| Formula | Space group | Method | Result |
|---|---|---|---|
| V5Al4 | I4/mmm | PET-OMat-S (machine-learned potential) | arithmetic mean of the Voigt and Reuss shear moduli 58.56 GPa; Hill-averaged Young's modulus 153.4 GPa; c11 197.9 GPa; c12 90.85 GPa; c13 118.0 GPa; c33 160.2 GPa |
| Co4Ni4Cu5Ru | Pm | SevenNet-0 (machine-learned potential) | arithmetic mean of the Voigt and Reuss shear moduli 50.28 GPa; Hill-averaged Young's modulus 138.3 GPa; highest zone-center phonon frequency of the computed cell 305.0 cm^-1; ΔE_mix vs. R3m Co2Ni2Cu3 and R3m Co2Ni2Ru3 22.73 meV/atom; νH 0.376; polycrystalline P-wave velocity 5.256 km s⁻¹ |
| TiTa2W4 | C2/m | EAM (force field) | arithmetic mean of the Voigt and Reuss shear moduli 107.6 GPa; Hill-averaged Young's modulus 279.8 GPa; νH 0.300; polycrystalline P-wave velocity 4.792 km s⁻¹; transverse elastic wave velocity in the polycrystal 2.562 km s⁻¹; Debye temperature from elastic constants 334.2 K |
| InGa2TeSe2 | Cm | MACE-MPA-0+D3(BJ) (machine-learned potential) | arithmetic mean of the Voigt and Reuss shear moduli 17.33 GPa; Hill-averaged Young's modulus 43.49 GPa; νH 0.255 |
| Tl4STe | P-1 | DFT (r2SCAN) | arithmetic mean of the Voigt and Reuss shear moduli 7.96 GPa; Hill-averaged Young's modulus 20.58 GPa; νH 0.293; polycrystalline P-wave velocity 1.852 km s⁻¹; transverse elastic wave velocity in the polycrystal 1.002 km s⁻¹; Debye temperature from elastic constants 102.6 K |
| In4GaAs2Sb3 | Imm2 | DFT-PBEsol | arithmetic mean of the Voigt and Reuss shear moduli 22.81 GPa; Hill-averaged Young's modulus 59.15 GPa; νH 0.296; calculated Vickers hardness (empirical relation) 3.444 GPa; polycrystalline P-wave velocity 3.742 km s⁻¹; transverse elastic wave velocity in the polycrystal 2.013 km s⁻¹ |
| CsAcS2 | R3m | DFT-PBEsol | arithmetic mean of the Voigt and Reuss shear moduli 16.88 GPa; Hill-averaged Young's modulus 43.68 GPa; c11 66.08 GPa; c12 26.05 GPa; c13 19.02 GPa |
| CsHgFCl2 | P21/m | SevenNet-l3i5 (machine-learned potential) | arithmetic mean of the Voigt and Reuss shear moduli 3.50 GPa; Hill-averaged Young's modulus 9.35 GPa; νH 0.334; polycrystalline P-wave velocity 1.763 km s⁻¹; transverse elastic wave velocity in the polycrystal 0.880 km s⁻¹; Debye temperature from elastic constants 93.49 K |
| Sr2ZnO3 | C2/c | DFT-PBEsol | arithmetic mean of the Voigt and Reuss shear moduli 44.03 GPa; Hill-averaged Young's modulus 113.1 GPa; νH 0.285 |
| Li2NbVSe4 | P-6m2 | SevenNet-0 (machine-learned potential) | arithmetic mean of the Voigt and Reuss shear moduli 24.86 GPa; Hill-averaged Young's modulus 64.02 GPa; c11 94.93 GPa; c12 45.03 GPa; c13 21.94 GPa; c33 88.69 GPa |
| BaCo2B2 | I4/mmm | MACE-MPA-0 (machine-learned potential) | arithmetic mean of the Voigt and Reuss shear moduli 47.51 GPa; Hill-averaged Young's modulus 118.1 GPa; c11 183.6 GPa; c12 16.75 GPa; c13 39.17 GPa; c33 134.4 GPa |
| Nb2TiC3 | C2/m | SevenNet-l3i5 (machine-learned potential) | arithmetic mean of the Voigt and Reuss shear moduli 174.5 GPa; Hill-averaged Young's modulus 433.6 GPa; νH 0.242; polycrystalline P-wave velocity 8.707 km s⁻¹; transverse elastic wave velocity in the polycrystal 5.078 km s⁻¹; Debye temperature from elastic constants 753.3 K |
| LaPbSbO6 | P312 | SevenNet-l3i5 (machine-learned potential) | arithmetic mean of the Voigt and Reuss shear moduli 44.61 GPa; Hill-averaged Young's modulus 118.9 GPa; c11 207.9 GPa; c12 115.5 GPa; c13 82.98 GPa; c33 131.9 GPa |
| GaF3 | R-3m | PET-MAD-S 1.6 (machine-learned potential) | arithmetic mean of the Voigt and Reuss shear moduli 62.53 GPa; Hill-averaged Young's modulus 161.2 GPa; c11 207.1 GPa; c12 72.41 GPa; c13 103.0 GPa; c33 176.9 GPa |
| Nb5W3 | Cmmm | MACE-MPA-0 (machine-learned potential) | arithmetic mean of the Voigt and Reuss shear moduli 65.86 GPa; Hill-averaged Young's modulus 181.2 GPa; highest zone-center phonon frequency of the computed cell 248.3 cm^-1; νH 0.376; polycrystalline P-wave velocity 5.210 km s⁻¹; transverse elastic wave velocity in the polycrystal 2.325 km s⁻¹ |
| TiNb3Ni4 | I4mm | PET-OMat-S (machine-learned potential) | arithmetic mean of the Voigt and Reuss shear moduli 57.13 GPa; Hill-averaged Young's modulus 154.4 GPa; highest zone-center phonon frequency of the computed cell 256.2 cm^-1; ΔE_mix vs. P4/nmm TiNi and P4/nmm NbNi -20.79 meV/atom; νH 0.351; polycrystalline P-wave velocity 5.551 km s⁻¹ |
| TiZr4In | P2/m | PET-OMat-S (machine-learned potential) | arithmetic mean of the Voigt and Reuss shear moduli 26.94 GPa; Hill-averaged Young's modulus 72.85 GPa; νH 0.352; polycrystalline P-wave velocity 4.207 km s⁻¹; transverse elastic wave velocity in the polycrystal 2.010 km s⁻¹; Debye temperature from elastic constants 240.5 K |
| LaScPd2Ga2 | P-3m1 | PET-MAD-S 1.6 (machine-learned potential) | arithmetic mean of the Voigt and Reuss shear moduli 26.81 GPa; Hill-averaged Young's modulus 72.48 GPa; c11 150.4 GPa; c12 82.34 GPa; c13 51.80 GPa; c33 95.06 GPa |
| Pt2AuCuPd4 | I4/mmm | PET-OMAD-S (machine-learned potential) | arithmetic mean of the Voigt and Reuss shear moduli 54.19 GPa; Hill-averaged Young's modulus 149.6 GPa; c11 278.3 GPa; c12 151.1 GPa; c13 192.5 GPa; c33 251.0 GPa |
| Hf5ScRu4Ni2 | I4/mmm | MACE-MPA-0 (machine-learned potential) | arithmetic mean of the Voigt and Reuss shear moduli 65.65 GPa; Hill-averaged Young's modulus 173.2 GPa; highest zone-center phonon frequency of the computed cell 246.9 cm^-1; ΔE_mix vs. P4/mmm Sc3Ru2Ni and P4/mmm Hf3Ru2Ni -13.86 meV/atom; νH 0.319; polycrystalline P-wave velocity 4.518 km s⁻¹ |
| PdNi2Zn3 | P4/mmm | SevenNet-l3i5 (machine-learned potential) | arithmetic mean of the Voigt and Reuss shear moduli 38.09 GPa; Hill-averaged Young's modulus 105.8 GPa; c11 191.6 GPa; c12 136.5 GPa; c13 151.4 GPa; c33 165.4 GPa |
| ScRh2Pt | P4/mmm | SevenNet-0 (machine-learned potential) | arithmetic mean of the Voigt and Reuss shear moduli 43.89 GPa; Hill-averaged Young's modulus 121.0 GPa; c11 209.5 GPa; c12 137.8 GPa; c13 145.9 GPa; c33 223.5 GPa |
| BaTlAs | P3m1 | PET-OMat-S (machine-learned potential) | arithmetic mean of the Voigt and Reuss shear moduli 13.86 GPa; Hill-averaged Young's modulus 35.60 GPa; c11 55.53 GPa; c12 20.28 GPa; c13 19.83 GPa; c33 29.23 GPa |
| Pd8Al | I4/mmm | MACE-MPA-0 (machine-learned potential) | arithmetic mean of the Voigt and Reuss shear moduli 45.70 GPa; Hill-averaged Young's modulus 124.6 GPa; c11 236.4 GPa; c12 88.35 GPa; c13 136.8 GPa; c33 174.3 GPa |